First-principles data

We ran HSE12s on C10H24Cu2N4O8 (space group No. 2) (remark: not the ground state) and found that its calculated energy band gap is 4.63 eV.
When Cu2SiTe3 (space group No. 44) (pressure: 2 GPa) is calculated with optB86b-vdW, the calculated energy band gap is 0.00 eV.